{"compound": "amorphous In-Ga-Zn oxide (In:Ga:Zn = 1:1:2)", "system": "O atom (neighbours Zn at 1.94 Å (which has 3 O), Zn at 1.96 Å (4 O), Zn at 2.11 Å (4 O), Zn at 2.26 Å (4 O); 2.72 Å from the defect) at an O vacancy (charge 0; the missing O was bonded to 1 In, 1 Ga and 2 Zn; nearest metals Ga at 1.7 Å, Zn at 1.7 Å, In at 1.8 Å, Zn at 2.3 Å and In at 3.4 Å)", "method": "HSE06 on r2SCAN geometries", "remark": "such values missed their lab check; a learned potential made the glass", "quadrupole coupling C_Q of ¹⁷O [MHz]": 1.92, "field-gradient asymmetry η": 0.76}
{"compound": "transition state of the gas-phase reaction Hf(CH3O)3Cp + Si(OH)(CH3)(OSiH3)2 → Hf(OSi(CH3)(OSiH3)2)(CH3O)2Cp + CH3OH", "system": "singlet path; second reactant: a molecular model of a silanol beside a methyl; surface modeled: a low-k organosilicate", "method": "ωB97X-D3(BJ)", "magnitude of the imaginary frequency [cm-1]": 715, "total Hirshfeld charge on the first reactant's atoms [e]": 0.10}
{"compound": "B-tantalum pentoxide", "system": "titanium at an interstitial site", "method": "r2SCAN with HSE06 band edges", "remark": "a lower state may be missing; a further charge may be stable", "highest stable charge [e]": 4, "lowest stable charge [e]": 0.00}
{"compound": "amorphous InGaZnO_x (In/Ga/Zn molar ratio 4/2/3)", "system": "O atom (neighbours Ga at 1.96 Å (which has 5 O), Ga at 2.10 Å (5 O), In at 2.22 Å (6 O)), pristine, quenched model 1, 1 eV broadening, energies calibrated against the measured ZnO peak", "method": "r2SCAN with half a core hole", "remark": "such values missed their lab check; a learned potential made the glass", "onset of the O K-edge absorption (where the cross-section reaches 0.25 Mb) [eV]": 531.69, "centroid of the O K-edge absorption (over 528 to 548 eV) [eV]": 538.60, "peak energy of the O K-edge absorption (1st of 3 peaks) [eV]": 533.7, "peak energy of the O K-edge absorption (2nd of 3 peaks) [eV]": 539.4, "peak energy of the O K-edge absorption (3rd of 3 peaks) [eV]": 541.4}
{"compound": "a single Rh adatom at a close-packed step of Ir(100)", "method": "r2SCAN+rVV10", "remark": "this method missed its lab check on barriers", "hopping barrier on the upper terrace [eV]": 1.021, "hopping barrier along the step's foot [eV]": 0.923, "barrier for descending the step by a hop, from its upper edge [eV]": 1.411, "Ehrlich-Schwoebel barrier by a hop (descent saddle less terrace saddle) [eV]": 0.379, "barrier for descending the step by exchange, from its upper edge [eV]": 1.501, "Ehrlich-Schwoebel barrier by exchange (descent saddle less terrace saddle) [eV]": 0.469}
{"compound": "the reaction CH3CH2CHC* → CH2CH2CHC* + H* on Rh(211)", "method": "RPBE//rev-vdW-DF2", "remark": "not checked against measurements", "reaction energy (each species adsorbed separately) [eV]": 0.16}
{"compound": "gas-phase dissociative electron attachment e⁻ + Ge(OMe)2 → Ge(OMe) + OCH3⁻", "method": "CCSD(T)//ωB97X-D3(BJ)", "remark": "not checked against measurements", "thermochemical threshold energy at 0 K [eV]": 2.50}
{"compound": "Ru(0001), with a quarter layer of O in hcp hollows (2×2)", "system": "O atom (bonded to C, and to Ru of the surface; one of 2 alike) of intact adsorbed CoCp(CO)2, coverage 0.99 per nm²", "method": "r2SCAN on r2SCAN+rVV10 geometries", "Bader charge of O (ground state) [e]": -1.11, "Bader charge of O (with the core hole, counting its charge) [e]": -0.74, "adsorbate's gain of Bader electrons with the core hole (which overstates the charge transfer)": 0.85}
{"compound": "unsupported 5-cation-layer HfO2 (100) slab cleaved from the monoclinic P21/c phase", "system": "clean slab", "method": "r2SCAN+rVV10", "remark": "not checked against measurements", "spacing between cation layers 1 and 2 (counted from the face with the higher vacuum level) [Å]": 2.187, "spacing between cation layers 2 and 3 (counted from the face with the higher vacuum level) [Å]": 2.785, "spacing between cation layers 3 and 4 (counted from the face with the higher vacuum level) [Å]": 2.203, "spacing between cation layers 4 and 5 (counted from the face with the higher vacuum level) [Å]": 2.734}
{"compound": "Σ41 (540)[001] symmetric tilt grain boundary in bcc Mo", "method": "r²SCAN", "remark": "not checked against measurements", "work of separation [J/m²]": 4.93}
{"compound": "reduced-density amorphous InGaZnO4 (ρ = 5.53 g cm⁻³)", "system": "Zn atom (bonded to 5 O at 1.88 to 2.47 Å), melt-quench model no. 3, without defects", "method": "r²SCAN", "remark": "such values missed their lab check; a learned potential made the glass", "quadrupole coupling C_Q of ⁶⁷Zn [MHz]": 21.3, "field-gradient asymmetry η": 0.63}
{"compound": "gas-phase reaction [InMe2(OiPr)]2 → 2 InMe2(OiPr)", "method": "ωB97M(2)//PBE0-D3(BJ)", "remark": "not checked against measurements", "dissociation enthalpy at 298 K [kJ/mol]": 215.9}
{"compound": "reaction Ru(Me-amd)* → Ru(CH3NC(CH3)NCH2)* + H* on Al-terminated RuAl(100)", "system": "Me-amd: N,N'-dimethylacetamidinate", "method": "harmonic transition-state theory on rev-vdW-DF2", "remark": "this method missed its lab check on barriers; the barrier may be too low, as DFT didn't follow the whole path", "log10 of the forward rate constant in s⁻¹ (200 °C)": 4.8, "log10 of the forward rate constant in s⁻¹ (300 °C)": 6.3, "log10 of the forward rate constant in s⁻¹ (400 °C)": 7.4, "log10 of the backward rate constant in s⁻¹ (300 °C, per site at unit coverages)": 1.6}
{"compound": "clean (111) surface of copper", "system": "reaction C5H7O2* + NH3 → Hacac + NH2* at a full inhibitor layer of acetylacetone (enol) (bound by Hacac → C5H7O2* + ½ H2; 2.7 per nm²), in-plane cell area 1.48 nm²", "method": "r2SCAN+rVV10", "remark": "this method missed its lab check on layers' densities and losses; other bonds change too", "transition-state energy (relative to the separated reactants) [eV]": 0.29, "reaction energy (from the separated reactants to the adsorbed products) [eV]": 0.17, "reaction energy (from the separated reactants to the separated products) [eV]": 0.82, "desorption energy of the gaseous product [eV]": 0.65}
{"compound": "transition state of the gas-phase silylation Cu(dmap)2 + SiH4 → Cu(SiH3)(dmap) + Hdmap", "system": "doublet path; Hdmap: 1-dimethylamino-2-propanol, dmap: 1-dimethylamino-2-propoxide", "method": "ωB97X-D3(BJ)", "magnitude of the imaginary frequency [cm-1]": 581, "total Hirshfeld charge on the first reactant's atoms [e]": 0.37, "net spin population on the first reactant's atoms": 1.00}
{"compound": "w-Al0.83Sc0.17N:Ga with Ga at 8.33% of cation sites", "system": "zero external stress, random alloy modelled by one Al36Sc8Ga4N48 SQS", "method": "r2SCAN+rVV10", "volume per cation site [Å³]": 22.05, "c/a ratio": 1.577, "mean internal parameter u": 0.3860}
{"compound": "wurtzite BeO with Zn on 33.3% of the cation sites", "system": "stress-free, one quasi-random Be32Zn16O48 cell, single domain", "method": "r²SCAN", "remark": "not checked against measurements", "elastic constant C11 [GPa]": 324, "elastic constant C12 [GPa]": 129, "elastic constant C13 [GPa]": 112, "elastic constant C33 [GPa]": 346, "elastic constant C44 [GPa]": 89}
{"compound": "amorphous InGaZnO_x (In/Ga/Zn molar ratio 2/3/1)", "system": "O atom (bonded to 3 Ga; 3.65 Å from the defect) at interstitial H (charge +1; as a hydroxyl; nearest metals Ga at 2.6 Å, Zn at 2.6 Å, Ga at 2.6 Å, Ga at 2.9 Å and Ga at 3.3 Å)", "method": "r²SCAN", "remark": "not checked against measurements; a learned potential made the glass; without the cell's charged background, about 0.2 eV higher per unit of positive charge; with the core hole its sign may differ", "initial-state O 1s binding-energy shift (relative to its element's mean in the defect-free film) [eV]": 0.41, "initial-state O 1s binding-energy shift (relative to the same atom without the defect) [eV]": 0.10}
{"compound": "two-atom system of uncharged Pd and Os in free space", "system": "lowest state found, referenced to the free atoms", "method": "scalar-relativistic ωB97M-V", "remark": "not checked against measurements", "interaction energy (0.9 Å apart) [eV]": 410.7, "interaction energy (1 Å apart) [eV]": 247.7}
{"compound": "gas-phase dissociative electron attachment e⁻ + TiCl4(NMe3) → TiCl3(NMe3) + Cl⁻", "method": "PBE0-D3(BJ)//ωB97X-D3(BJ)", "remark": "not checked against measurements", "thermochemical threshold energy at 0 K [eV]": -0.55}
{"compound": "gaseous AlMe2(SiCl3)⁺", "system": "doublet, rearranged, cation of: dimethyl(trichlorosilyl)aluminium", "method": "ωB97X-D3(BJ)", "zero-point energy [eV]": 2.122}
{"compound": "two-atom system of uncharged Ca and Rh in free space", "system": "in the lowest electronic state located", "method": "scalar-relativistic r2SCAN", "highest occupied orbital energy (0.25 Å apart) [eV]": -6.82, "highest occupied orbital energy (0.3 Å apart) [eV]": -6.52, "highest occupied orbital energy (0.35 Å apart) [eV]": -6.44, "highest occupied orbital energy (0.4 Å apart) [eV]": -4.93, "highest occupied orbital energy (0.45 Å apart) [eV]": -2.97, "highest occupied orbital energy (0.5 Å apart) [eV]": -1.73}
{"compound": "amorphous SiBCN with 8% H (modelled as Si28B24N54C8H10)", "system": "one H2O molecule, at one cell's lowest site, centred 2.12 Å from the nearest atom of the undisturbed glass, closest contact O to Si 1.86 Å, at rest", "method": "r2SCAN+rVV10", "remark": "the glass is a bond-switching model; for the intact gas, which may also react with the glass", "harmonic wavenumber of the guest with the glass held still (7th highest mode) [cm-1]": 410, "harmonic wavenumber of the guest with the glass held still (8th highest mode) [cm-1]": 320, "harmonic wavenumber of the guest with the glass held still (9th highest mode) [cm-1]": 240}
{"compound": "hydroxylated monoclinic ZrO2 (-111) surface with a bridging OH density of 4.5 nm⁻²", "system": "reaction RuCpEt(CO)2 → Ru(C5H5)Et(CO)* + CO (RuCpEt(CO)2 = dicarbonyl(cyclopentadienyl)(ethyl)ruthenium), in-plane cell area 1.33 nm²", "method": "HSE06-D3(BJ)//r2SCAN+rVV10", "remark": "r2SCAN+rVV10 missed its lab check on barriers", "activation barrier (from the adsorbed state) [eV]": 2.00, "transition-state energy (relative to the separated reactants) [eV]": 0.95}
{"compound": "product complex of the gas-phase reaction Si(CH3)2(N(CH3)2)2 + Si(OCH3)(OSiH3)3 → Si(CH3)2(OCH3)(N(CH3)2) + Si(OSiH3)3(N(CH3)2)", "system": "singlet; second reactant: a molecular model of a methoxy group; surface modeled: silica", "method": "r2SCAN-D4//ωB97X-D3(BJ)", "remark": "not checked against measurements", "enthalpy at 298 K relative to the separated reactants [kJ/mol]": -31.5}
{"compound": "cobalt (Co)", "space_group": "P63/mmc", "method": "GGA-PBEsol", "remark": "not checked against measurements", "bulk ballistic conductance per area at 300 K (along [1-210]) [×10¹⁵ S/m²]": 1.12}
{"compound": "amorphous SiO2 with 4.1 OH groups/nm²", "system": "C atom (in C11H24HfN3; bonded to 3 H and N; one of 6 alike) of reacted HfCp(NMe2)3 (turned into C11H24HfN3 (with H from the slab, on O)), surface concentration Γ = 0.69 nm⁻²", "method": "r2SCAN ΔSCF on r2SCAN+rVV10 geometries", "remark": "its lab check passed, but had no case like this; one small patch, and a learned potential made the glass; the surface is metastable, as it has a lower form; other products may be lower", "core-level C 1s binding energy (from the vacuum level of the adsorbate-free surface, calibrated to one measured line) [eV]": 290.43}
{"compound": "gas-phase dissociative ionization e⁻ + Cu(NEt2) → Cu⁺ + NEt2 + 2 e⁻", "method": "ωB97M-V//ωB97X-D3(BJ)", "remark": "not checked against measurements", "thermochemical threshold energy at 0 K [eV]": 9.67}
{"compound": "bare W(110) vs. a-SiO2 (4.1 OH/nm²)", "system": "initial uptake of bis(cyclopentadienyl)dimethylhafnium after the inhibitor acetylacetone (enol) (100 Pa; a full layer wherever it stays), precursor supplied at 10 Pa", "method": "transition-state theory on r2SCAN+rVV10 (no better than guessing on published processes)", "remark": "this method missed its lab check on sticking probabilities; first steps on ideal surfaces, not a film's selectivity; one patch of a glass that a learned potential made; the slab has a lower form; this approach missed its lab check on selectivity; uptake on W(110) is rough", "log10 of the uptake rate on W(110) over that on SiO2 (150 °C)": -27.0, "log10 of the uptake rate on W(110) over that on SiO2 (250 °C)": -23.3, "log10 of the uptake rate on W(110) over that on SiO2 (350 °C)": -20.6}
{"compound": "amorphous In-Zn-O with In:Zn = 1:5", "system": "O atom (bonded to 4 Zn; 3.20 Å from the defect) at an O vacancy (charge +2; the missing O was bonded to 4 Zn; nearest metals Zn at 1.9 Å, Zn at 2.3 Å, Zn at 2.3 Å, Zn at 2.6 Å and Zn at 3.1 Å)", "method": "r²SCAN", "remark": "such values missed their lab check; a learned potential made the glass", "quadrupole coupling C_Q of ¹⁷O [MHz]": 3.03, "field-gradient asymmetry η": 0.56}
{"compound": "two-atom system of uncharged K and Tc in free space", "system": "lowest state found, referenced to the free atoms", "method": "scalar-relativistic r2SCAN", "remark": "not checked against measurements; r2SCAN's free Tc atom has a configuration that isn't the lowest in CCSD(T)", "interaction energy (0.9 Å apart) [eV]": 187.2, "interaction energy (1 Å apart) [eV]": 118.3, "interaction energy (1.1 Å apart) [eV]": 76.28, "interaction energy (1.2 Å apart) [eV]": 50.19, "interaction energy (1.3 Å apart) [eV]": 33.47, "interaction energy (1.4 Å apart) [eV]": 22.08}
{"compound": "amorphous In-Zn oxide (In:Zn = 1:3)", "system": "O atom (bonded to 4 Zn; 3.81 Å from the defect) at an O vacancy holding one H (charge +1; as H on metal; the missing O was bonded to 1 In and 3 Zn; nearest metals Zn at 1.9 Å, In at 2.1 Å, Zn at 2.3 Å, Zn at 2.8 Å and Zn at 3.2 Å)", "method": "LAK on r2SCAN geometries", "remark": "such values missed their lab check; a learned potential made the glass", "quadrupole coupling C_Q of ¹⁷O [MHz]": 1.30}